Computed values

| Crystal | Space group | Functional | Average electron effective mass [m_0] |
|---|---|---|---|
| Pb3ZnSTe3 | #38 | r²SCAN | 0.24 |
| ordered BeZnS0.5Te1.5 | #25 | BLYP+D4 | 0.25 |
| HfSi4C5 | P3m1 | r²SCAN+D3(BJ) | 0.98 |
| ordered NaBeAs0.5P0.5 | #74 | r²SCAN | 0.51 |
| Pb4SnTe5 | #139 | r²SCAN | 0.15 |
| CaZn4S5 | #119 | TASK | 0.30 |
| ordered Rb0.25K0.5Na0.25Br | #10 | r²SCAN | 0.38 |
| ordered Hf0.75Ti0.25NBr | #6 | HSE06+D3(BJ) | 1.02 |